When the initial uptake of bis(cyclopentadienyl)dihydridomolybdenum after the inhibitor bis(dimethylamino)dimethylsilane (100 Pa; a layer with a one-molecule gap in each cell wherever it stays) on bare TiN(100) versus amorphous Al2O3 with 7.2 OH per nm² (precursor at 10 Pa) is calculated with transition-state theory on optB88-vdW//r²SCAN+rVV10 (no better than guessing on published processes) (remark: r2SCAN+rVV10 missed its lab check on sticking probabilities; first steps on ideal surfaces, not a film's selectivity; one patch of a glass that a learned potential made; the limits are for a further step that takes 1 s or no time; the slab has a lower form; this approach missed its lab check on selectivity; uptake on TiN(100) may be too high), the lower bound of log10 of the TiN(100)-to-Al2O3 uptake-rate ratio at 150 °C is 0.0 and the upper bound on log10(r_TiN(100)/r_Al2O3) at 150 °C is 12.2.